Calculated properties

F_O in amorphous Ga-Zn oxide (Ga:Zn = 5:1), relative to half a molecule each of F₂ and O₂, electron chemical potential at the CBM, O site with original nearest neighbours Ga at 1.81, 1.92 Å and Zn at 2.02 Å; HSE06 (relaxed in HSE06) (remark: a learned potential made the glass; not checked against measurements; one site in one model); ΔEf (charge +1) -0.30 eV
W diffusion along the Σ5 (210)[001] symmetric tilt grain boundary in fcc Rh; RPBE (remark: the same calculation in r2SCAN missed its lab check); total activation energy for diffusion along [001] 2.02 eV; total activation energy for diffusion along [12̄0] 2.40 eV; change in diffusion activation energy from bulk to boundary (direction of lowest activation energy) -1.88 eV; activation energy of the triple product sδD_gb minus that of bulk diffusion (easiest direction) -1.94 eV
CoH(PF₃)₄ on Co/Si-terminated CoSi(100) in the presence of preadsorbed iodine (3.8 × 10¹⁴ atoms/cm²), 1.56 nm² of surface per periodic cell; RPBE//rev-vdW-DF2 (remark: the same calculation in rev-vdW-DF2 missed its lab check on clean surfaces; the search may have missed a lower arrangement of the layer); ΔE_ads (negative for stable adsorption) 0.44 eV; adsorption energy penalty vs. the clean surface (positive = weaker binding) -0.14 eV
InGaZnO₄ (amorphous, OH coverage 6.9 nm⁻²), reaction O-ZnMe* + H2O → O-Zn(OH)* + CH4 (co-reactant's ligand exchange; following O-H* + ZnMe2 → O-ZnMe* + CH4; the grafted Zn is bonded to two O of the surface), calculated in a cell of 1.16 square nanometers; transition-state theory on r2SCAN+rVV10 (remark: this method missed its lab check on barriers; a lower path may exist; one patch of a glass that a learned potential made; the barrier may be largely the molecule's release from another site); log_10 r for barrier crossing from the gas phase (r in s⁻¹ per unoccupied site, p = 1 Torr, T = 200 °C) -1.6; log_10 r for barrier crossing from the gas phase (r in s⁻¹ per unoccupied site, p = 1 Torr, T = 300 °C) -1.1; log_10 r for barrier crossing from the gas phase (r in s⁻¹ per unoccupied site, p = 1 Torr, T = 400 °C) -0.8; log_10 k(100 °C) for barrier crossing by the adsorbed reactant (k in s⁻¹) -4.5; log_10 k(200 °C) for barrier crossing by the adsorbed reactant (k in s⁻¹) -1.0; log_10 k(300 °C) for barrier crossing by the adsorbed reactant (k in s⁻¹) 1.3
TiB₂ (P6/mmm), indium impurity atoms dissolved, chemical-potential range limited by precipitation of the pure elements or by vacancies forming spontaneously, without other compounds as competing phases; RPBE on r2SCAN geometries (remark: not checked against measurements; may not be converged with the cell's size; this route is in doubt); Q_int (equilibrium, Ti-rich, from the most stable site) 10.03 eV; Q_int (equilibrium, B-rich, from the most stable site) 13.14 eV
gaseous LaH2(OH), name: dihydrido(hydroxo)lanthanum; G0W0@ωB97X-D3(BJ)//ωB97X-D3(BJ) (remark: not checked against measurements); binding energy of occupied level 1, counted from the highest, with levels of like energy grouped 8.6 eV; binding energy of occupied level 2, counted from the highest, with levels of like energy grouped 9.0 eV; binding energy of occupied level 3, counted from the highest, with levels of like energy grouped 11.4 eV; binding energy of occupied level 4, counted from the highest, with levels of like energy grouped 15.3 eV; binding energy of occupied level 5, counted from the highest, with levels of like energy grouped 25.4 eV; binding energy of occupied level 6, counted from the highest, with levels of like energy grouped 25.9 eV
gaseous Ta(NEt)Br3, name: tribromo(ethylimido)tantalum; G0W0@ωB97X-D3(BJ)//ωB97X-D3(BJ) (remark: not checked against measurements); binding energy of occupied level 1, counted from the highest, with levels of like energy grouped 9.9 eV; binding energy of occupied level 2, counted from the highest, with levels of like energy grouped 10.7 eV; binding energy of occupied level 3, counted from the highest, with levels of like energy grouped 11.3 eV; binding energy of occupied level 4, counted from the highest, with levels of like energy grouped 11.4 eV; binding energy of occupied level 5, counted from the highest, with levels of like energy grouped 11.9 eV; binding energy of occupied level 6, counted from the highest, with levels of like energy grouped 12.4 eV
SiO₂ (P4₂/mnm), rutile-type, [110] uniaxial tension, all other stress components relaxed; r2SCAN meta-GGA (remark: past the first instability in r2SCAN); transverse strain perpendicular to the loading direction and to [001] at 20% tensile strain 3.7 %
monoclinic HfO2 (P21/c), Ni on Hf's site, charge -2, 2 unpaired electrons, no free-carrier scattering, 1e20 defects/cm³, averaged over directions; r2SCAN + T-matrix and Boltzmann transport (remark: this method missed its lab check on dopants that give free carriers; the defect's scattering is probably a little low; leaves out scattering by the defect's spin or reorientation; the host's anharmonic force constants fit less well than usual); lattice thermal conductivity (T = 300 K, boundary mean free path Λb = 20 nm) 4.80 W/(m·K); lattice thermal conductivity (T = 300 K, boundary mean free path Λb = 100 nm) 7.21 W/(m·K); lattice thermal conductivity (T = 300 K, boundary mean free path Λb = 1000 nm) 9.91 W/(m·K)
NH₂-terminated AlN(0001) with NH₃ replacing NH₂ on one in four of the top Al atoms, F atom (in ClF, which has no bond to the surface; bonded to Cl) of reacted ClF3 (split into ClF2 (with no bond to the surface) and F (on H)), at a coverage of 1.00/nm²; r2SCAN ΔSCF on r2SCAN+rVV10 geometries (remark: its lab check passed, but had no case like this; the slab has an unscreened polarization field; the slab's own field lowers the top's lines by roughly 0.55 eV against the substrate's; other products may be lower; less sure, as electrons probably drifted into a level that the hole pulls down); F 1s binding energy (referenced to the vacuum level of the adsorbate-free surface, calibrated to one measured line) 688.06 eV
MeOH adsorbed on GaN(10-10), with one F on each top Ga and one H on each top N, molecular adsorbate, areal density 1.01 nm⁻²; r2SCAN+rVV10; E_def(surface) 0.09 eV; adsorbate preparation energy 0.01 eV; adsorbate-slab interaction energy, excluding deformation energies -0.94 eV; adsorption energy contribution from nonlocal vdW correlation -0.17 eV; adsorption-induced change in zero-point energy 0.05 eV; maximum adsorbate vibrational wavenumber (harmonic approximation) 3731 cm⁻¹
14.9 S/nm² adsorbed on the initially bare 4H-SiC (112̄0) surface, simulation cell with a 1.07 nm² cross-section parallel to the surface; r2SCAN+rVV10 (remark: a rebuilt layer, which a real surface needn't reach); pre-modification mean Bader charge of surface Si that becomes bonded to 1 added S 2.86 e; mean net atomic charge (Bader) after modification, surface Si with 1 added S neighbours 2.83 e; average initial length of the Si–C back bonds left unbroken by the modification, for surface Si atoms that bond to 1 added S 1.863 Å; average length of the unbroken Si–C back bonds after surface modification, for surface Si atoms with 1 added S attached 1.876 Å
one H substituting for O in amorphous In-Al-Zn oxide (In:Al:Zn = 3:1:2); r2SCAN meta-GGA (remark: a learned potential made the glass; not checked against measurements; leaves out levels buried in the valence band; some of its traps are shallow in r2SCAN, and may ionise in a larger cell); standard deviation among sites of the filled Kohn-Sham defect level, charge state -1 0.21 eV
ZrSi₂ (Cmcm), Sᵢ diffusion, at the energy minimum S displaces one Si atom and sits on its lattice site; RPBE on rescaled r2SCAN geometries (remark: not checked against measurements); diffusion barrier along [100] without ZPE correction 0.99 eV; migration energy Em along [100] including r2SCAN ZPE 0.98 eV
reaction RuOF₄ + (CH₃)₃CNH₂ → RuO((CH₃)₃CNH)F₃ + HF in the gas phase; ωB97M-V//ωB97X-D3(BJ) (remark: this method missed its lab check on activation energies); enthalpy of activation at 298 K (singlet pathway, from separated reactants) -52.4 kJ/mol
amorphous gallium zinc oxide with an atomic Ga:Zn ratio of 1:1, Ga atom (bonded to 4 O; 3.64 Å from the defect) at an O vacancy holding one H (charge +1; as H on metal; the missing O was bonded to 1 Ga and 3 Zn; nearest metals Zn at 1.7 Å, Zn at 2.0 Å, Ga at 2.1 Å, Zn at 2.9 Å and Ga at 3.4 Å); r2SCAN meta-GGA (remark: such values missed their lab check; a learned potential made the glass); ⁷¹Ga quadrupolar coupling constant C_Q -12.6 MHz; quadrupolar asymmetry 0.66
A-La₂O₃, Ge incorporated on the La sublattice neighboring N incorporated on the O sublattice (Ge_La–N_O), +3 charge state, spin-1/2, at the O site with 4 La neighbors at an average distance of 2.39 Å, near-C1 symmetry; r2SCAN on HSE06 geometries; total spin population on the Ge atoms 0.00 electrons; total spin population on the La atoms 0.01 electrons; total spin population on the N atoms 0.62 electrons; total spin population on the O atoms 0.36 electrons
amorphous In-Zn oxide (In:Zn = 1:3), O atom (bonded to 2 In and 2 Zn; 2.73 Å from the defect) at interstitial H (charge +1; as a hydroxyl; nearest metals Zn at 2.4 Å, Zn at 2.5 Å, In at 2.6 Å, In at 2.7 Å and In at 2.7 Å); r2SCAN meta-GGA (remark: such values missed their lab check; a learned potential made the glass); electric quadrupole coupling constant C_Q of the O-17 nucleus 1.92 MHz; quadrupolar asymmetry 0.66
ordered Hf₀.₅Zr₀.₅O₂ (Pc), F incorporated on the O sublattice neighboring La incorporated on the Hf sublattice (F_O–La_Hf), atomically ordered alloy, global-minimum geometry for each charge state q; r2SCAN meta-GGA (remark: not checked against measurements); trap level Et − Ev (-/2-) 4.45 eV; shift per unit pressure of the (-1/-2) defect level measured from the valence band edge, ET − EV 12 meV/GPa; pressure coefficient of EC − ε(-1/-2) 1 meV/GPa
amorphous indium gallium oxide with an atomic In:Ga ratio of 3:1, O atom (bonded to 4 In; 3.90 Å from the defect) at an O vacancy (charge 0; the missing O was bonded to 4 In; nearest metals In at 1.5 Å, In at 2.2 Å, In at 2.2 Å, In at 2.5 Å and In at 3.7 Å); LAK on r2SCAN geometries (remark: such values missed their lab check; a learned potential made the glass); electric quadrupole coupling constant C_Q of the O-17 nucleus 1.79 MHz
clean α-Al₂O₃(0001), surface O atom (bonded to 3 Al, and to B of the adsorbate; level with the adsorbate-free surface's top heavy atom) beside intact adsorbed BH3, at a coverage of 0.73/nm²; r2SCAN ΔSCF on r2SCAN+rVV10 geometries (remark: its lab check passed, but had no case like this); O 1s binding energy (referenced to the vacuum level of the adsorbate-free surface, calibrated to one measured line) 536.87 eV; O 1s chemical shift referenced to the substrate's own O 1s line 1.53 eV; O 1s BE shift from the substrate line (initial-state part only) 1.14 eV; final-state (screening) contribution to the O 1s binding energy shift from the substrate line 0.39 eV
the aqueous cleavage of the Ge-Ge bond of Ge(OH)3-GeH3 (a cluster model of germanium) by F⁻ with NH4⁺, 3 further explicit waters, etchant at 1 mol/L, its parts already together, associative path; r2SCAN-D4/SMD//B3LYP-D4 (remark: this method missed its lab check); ΔG of the reactant complex vs. separated reactants (25 °C) 17.1 kJ/mol; activation free energy from the separated reactants to the first transition state (Ge–F bond formation) at 25 °C 26.9 kJ/mol; relative Gibbs energy of intermediate 1 (adduct, 25 °C, separated reactants = 0) 23.4 kJ/mol; G(TS2) − G(separated reactants) for the Ge–Ge bond-breaking step at 25 °C 121.1 kJ/mol; free energy of intermediate 2, with the bond cleaved and a new group on the centre, relative to the isolated reactants at 25 °C 116.5 kJ/mol; G(TS3, H transfer) − G(isolated reactants) at 25 °C 114.5 kJ/mol
Si(100)-(2×1):F with one F per dimer atom, etch step (*Ge)2(*GeF)SiF + F2(g) → (*Ge)(*GeF)SiF2 + *GeF (F2 breaking the Si-Ge back bond; Ge in place of three of the site's Si neighbours), computational cell spanning 1.18 nm² in the surface plane; r2SCAN+rVV10 (remark: not checked against measurements); relative energy of the product (separated reactants = 0) -6.60 eV
CH₃O adsorbed on Ru(0001) precovered with 2.9 tmm per nm², 1.02 nm² cell, tmm: trimethylenemethane; optB88-vdW//rev-vdW-DF2 (remark: the same calculation in rev-vdW-DF2 missed its lab check on clean surfaces); reaction energy to form it from the gases CH₄, H₂O and H₂ 0.77 eV; adsorption energy penalty vs. the clean surface (positive = weaker binding) 0.49 eV